DFT results

amorphous In-Ga-Zn oxide (In:Ga:Zn = 2:1:3), nearest metal to an H on metal at interstitial H (charge -1); HSE06 on r2SCAN geometries (remark: such values missed their lab check, which had only other elements; a learned potential made the glass; some sites include a lasting rearrangement of the glass; most sites probably have a lower form); average absolute ¹¹⁵In quadrupole coupling constant C_Q over 6 sites occupied by In: 350 MHz; lower end of the range of ¹¹⁵In C_Q magnitudes at 6 indium sites: 128 MHz; unsigned quadrupolar coupling C_Q of the ¹¹⁵In nucleus, greatest value among 6 sites where the species is In: 494 MHz; standard deviation (1σ) of the magnitude of the ¹¹⁵In quadrupolar coupling constant C_Q over 6 In sites: 123 MHz; average absolute quadrupolar coupling constant C_Q of In-115, 3 sites bonded to 4 O and 1 H: 374 MHz; average absolute quadrupolar coupling constant C_Q of In-115, 3 sites bonded to 5 O and 1 H: 326 MHz
a-In-Zn-O (cation ratio In:Zn = 1:2), metal with a share of the trapped electrons at interstitial H (charge -1; with two electrons trapped on metals); DFT-r2SCAN (remark: such values missed their lab check, which had only other elements; a learned potential made the glass; most sites may ionize in a larger cell; most sites include a lasting rearrangement of the glass; most sites are probably less stable than at charge +1); ¹¹⁵In C_Q magnitude (mean of the 4 sites with 5 O neighbors): 138 MHz
a-In-Ga-O (cation ratio In:Ga = 1:2), nearest metal to an H on metal at interstitial H (charge -1); DFT-r2SCAN (remark: such values missed their lab check, which had only other elements; a learned potential made the glass; some sites include a lasting rearrangement of the glass; most sites probably have a lower form); average absolute ¹¹⁵In quadrupole coupling constant C_Q over 10 sites occupied by In: 278 MHz; lower end of the range of ¹¹⁵In C_Q magnitudes at 10 indium sites: 205 MHz; unsigned quadrupolar coupling C_Q of the ¹¹⁵In nucleus, greatest value among 10 sites where the species is In: 397 MHz; standard deviation (1σ) of the magnitude of the ¹¹⁵In quadrupolar coupling constant C_Q over 10 In sites: 64 MHz; average absolute quadrupolar coupling constant C_Q of In-115, 3 sites bonded to 4 O and 1 H: 243 MHz; average absolute quadrupolar coupling constant C_Q of In-115, 6 sites bonded to 5 O and 1 H: 275 MHz
non-crystalline In–Ga–Zn oxide with [In]:[Ga]:[Zn] = 10:1:1, nearest metal to an H on metal at an O vacancy holding one H (charge -1; with two electrons trapped on metals); HSE06 on r2SCAN geometries (remark: such values missed their lab check, which had only other elements; a learned potential made the glass; most sites may ionize in a larger cell; some sites aren't minima in HSE06; some sites include a lasting rearrangement of the glass; most sites are probably less stable than at charge +1); average absolute ¹¹⁵In quadrupole coupling constant C_Q over 17 sites occupied by In: 257 MHz; lower end of the range of ¹¹⁵In C_Q magnitudes at 17 indium sites: 73 MHz; unsigned quadrupolar coupling C_Q of the ¹¹⁵In nucleus, greatest value among 17 sites where the species is In: 461 MHz; standard deviation (1σ) of the magnitude of the ¹¹⁵In quadrupolar coupling constant C_Q over 17 In sites: 109 MHz; average absolute quadrupolar coupling constant C_Q of In-115, 11 sites bonded to 4 O and 1 H: 264 MHz; average absolute quadrupolar coupling constant C_Q of In-115, 6 sites bonded to 5 O and 1 H: 245 MHz
amorphous form of InGaZnO4, metal with a share of the trapped electrons at an O vacancy holding one H (charge -1; with two electrons trapped on metals); HSE06 on r2SCAN geometries (remark: such values missed their lab check, which had only other elements; a learned potential made the glass; most sites may ionize in a larger cell; some sites aren't minima in HSE06; some sites include a lasting rearrangement of the glass; most sites are probably less stable than at charge +1); average absolute ¹¹⁵In quadrupole coupling constant C_Q over 50 sites occupied by In: 293 MHz; lower end of the range of ¹¹⁵In C_Q magnitudes at 50 indium sites: 83 MHz; unsigned quadrupolar coupling C_Q of the ¹¹⁵In nucleus, greatest value among 50 sites where the species is In: 548 MHz; standard deviation (1σ) of the magnitude of the ¹¹⁵In quadrupolar coupling constant C_Q over 50 In sites: 105 MHz; ¹¹⁵In C_Q magnitude (mean of the 14 sites with 3 O neighbors): 369 MHz; ¹¹⁵In C_Q magnitude (mean of the 22 sites with 4 O neighbors): 268 MHz
non-crystalline In–Ga–Zn oxide with [In]:[Ga]:[Zn] = 4:1:1, metal with a share of the trapped electrons at interstitial H (charge -1; with two electrons trapped on metals); DFT-r2SCAN (remark: such values missed their lab check, which had only other elements; a learned potential made the glass; some sites may ionize in a larger cell; some sites aren't minima in HSE06; most sites include a lasting rearrangement of the glass; most sites are probably less stable than at charge +1); average absolute ¹¹⁵In quadrupole coupling constant C_Q over 46 sites occupied by In: 260 MHz; lower end of the range of ¹¹⁵In C_Q magnitudes at 46 indium sites: 64 MHz; unsigned quadrupolar coupling C_Q of the ¹¹⁵In nucleus, greatest value among 46 sites where the species is In: 436 MHz; standard deviation (1σ) of the magnitude of the ¹¹⁵In quadrupolar coupling constant C_Q over 46 In sites: 77 MHz; ¹¹⁵In C_Q magnitude (mean of the 13 sites with 3 O neighbors): 304 MHz; ¹¹⁵In C_Q magnitude (mean of the 23 sites with 4 O neighbors): 249 MHz
non-crystalline In–Ga–Zn oxide with [In]:[Ga]:[Zn] = 1:3:6, metal with a share of the trapped electrons at an O vacancy (charge 0); DFT-r2SCAN (remark: such values missed their lab check, which had only other elements; a learned potential made the glass; some sites may ionize in a larger cell); average absolute ¹¹⁵In quadrupole coupling constant C_Q over 5 sites occupied by In: 267 MHz; lower end of the range of ¹¹⁵In C_Q magnitudes at 5 indium sites: 182 MHz; unsigned quadrupolar coupling C_Q of the ¹¹⁵In nucleus, greatest value among 5 sites where the species is In: 334 MHz; standard deviation (1σ) of the magnitude of the ¹¹⁵In quadrupolar coupling constant C_Q over 5 In sites: 62 MHz
non-crystalline In–Ga–Zn oxide with [In]:[Ga]:[Zn] = 2:1:1, nearest metal to an H on metal at an O vacancy holding one H (charge +1); DFT-r2SCAN (remark: such values missed their lab check, which had only other elements; a learned potential made the glass; some sites include a lasting rearrangement of the glass); average absolute ¹¹⁵In quadrupole coupling constant C_Q over 9 sites occupied by In: 247 MHz; lower end of the range of ¹¹⁵In C_Q magnitudes at 9 indium sites: 111 MHz; unsigned quadrupolar coupling C_Q of the ¹¹⁵In nucleus, greatest value among 9 sites where the species is In: 406 MHz; standard deviation (1σ) of the magnitude of the ¹¹⁵In quadrupolar coupling constant C_Q over 9 In sites: 113 MHz; average absolute quadrupolar coupling constant C_Q of In-115, 6 sites bonded to 4 O and 1 H: 279 MHz; average absolute quadrupolar coupling constant C_Q of In-115, 3 sites bonded to 5 O and 1 H: 181 MHz
non-crystalline In–Ga–Zn oxide with [In]:[Ga]:[Zn] = 4:2:3, metal with a share of the trapped electrons at an O vacancy holding one H (charge -1; with two electrons trapped on metals); LAK on r2SCAN geometries (remark: such values missed their lab check, which had only other elements; a learned potential made the glass; most sites may ionize in a larger cell; some sites include a lasting rearrangement of the glass; most sites are probably less stable than at charge +1); average absolute ¹¹⁵In quadrupole coupling constant C_Q over 27 sites occupied by In: 256 MHz; lower end of the range of ¹¹⁵In C_Q magnitudes at 27 indium sites: 138 MHz; unsigned quadrupolar coupling C_Q of the ¹¹⁵In nucleus, greatest value among 27 sites where the species is In: 465 MHz; standard deviation (1σ) of the magnitude of the ¹¹⁵In quadrupolar coupling constant C_Q over 27 In sites: 73 MHz; ¹¹⁵In C_Q magnitude (mean of the 9 sites with 3 O neighbors): 284 MHz
amorphous In-Zn oxide (In:Zn = 1:1), nearest metal to an H on metal at an O vacancy holding two H (charge +2); LAK on r2SCAN geometries (remark: such values missed their lab check, which had only other elements; a learned potential made the glass; some sites include a lasting rearrangement of the glass); average absolute ¹¹⁵In quadrupole coupling constant C_Q over 4 sites occupied by In: 155 MHz; lower end of the range of ¹¹⁵In C_Q magnitudes at 4 indium sites: 104 MHz; unsigned quadrupolar coupling C_Q of the ¹¹⁵In nucleus, greatest value among 4 sites where the species is In: 192 MHz; standard deviation (1σ) of the magnitude of the ¹¹⁵In quadrupolar coupling constant C_Q over 4 In sites: 44 MHz
a-In-Zn-O (cation ratio In:Zn = 5:1), metal with a share of the trapped electrons at an O vacancy (charge 0); HSE06 on r2SCAN geometries (remark: such values missed their lab check, which had only other elements; a learned potential made the glass; most sites may ionize in a larger cell; some sites aren't minima in HSE06; some sites include a lasting rearrangement of the glass); average absolute ¹¹⁵In quadrupole coupling constant C_Q over 33 sites occupied by In: 226 MHz; lower end of the range of ¹¹⁵In C_Q magnitudes at 33 indium sites: 83 MHz; unsigned quadrupolar coupling C_Q of the ¹¹⁵In nucleus, greatest value among 33 sites where the species is In: 478 MHz; standard deviation (1σ) of the magnitude of the ¹¹⁵In quadrupolar coupling constant C_Q over 33 In sites: 86 MHz; ¹¹⁵In C_Q magnitude (mean of the 9 sites with 3 O neighbors): 266 MHz; ¹¹⁵In C_Q magnitude (mean of the 17 sites with 4 O neighbors): 202 MHz
amorphous In-Ga-Zn oxide (In:Ga:Zn = 1:2:1), metal with a share of the trapped electrons at an O vacancy holding one H (charge -1; with two electrons trapped on metals); HSE06 on r2SCAN geometries (remark: such values missed their lab check, which had only other elements; a learned potential made the glass; some sites may ionize in a larger cell; some sites aren't minima in HSE06; some sites include a lasting rearrangement of the glass; most sites are probably less stable than at charge +1); average absolute ¹¹⁵In quadrupole coupling constant C_Q over 22 sites occupied by In: 330 MHz; lower end of the range of ¹¹⁵In C_Q magnitudes at 22 indium sites: 111 MHz; unsigned quadrupolar coupling C_Q of the ¹¹⁵In nucleus, greatest value among 22 sites where the species is In: 515 MHz; standard deviation (1σ) of the magnitude of the ¹¹⁵In quadrupolar coupling constant C_Q over 22 In sites: 89 MHz; ¹¹⁵In C_Q magnitude (mean of the 3 sites with 3 O neighbors): 294 MHz; ¹¹⁵In C_Q magnitude (mean of the 13 sites with 4 O neighbors): 364 MHz
amorphous In-Zn oxide (In:Zn = 2:1), nearest metal to an H on metal at an O vacancy holding one H (charge -1; with two electrons trapped on metals); DFT-r2SCAN (remark: such values missed their lab check, which had only other elements; a learned potential made the glass; most sites may ionize in a larger cell; some sites aren't minima in HSE06; some sites include a lasting rearrangement of the glass; most sites are probably less stable than at charge +1); average absolute ¹¹⁵In quadrupole coupling constant C_Q over 12 sites occupied by In: 260 MHz; lower end of the range of ¹¹⁵In C_Q magnitudes at 12 indium sites: 94 MHz; unsigned quadrupolar coupling C_Q of the ¹¹⁵In nucleus, greatest value among 12 sites where the species is In: 438 MHz; standard deviation (1σ) of the magnitude of the ¹¹⁵In quadrupolar coupling constant C_Q over 12 In sites: 111 MHz; average absolute quadrupolar coupling constant C_Q of In-115, 7 sites bonded to 4 O and 1 H: 259 MHz; average absolute quadrupolar coupling constant C_Q of In-115, 4 sites bonded to 5 O and 1 H: 243 MHz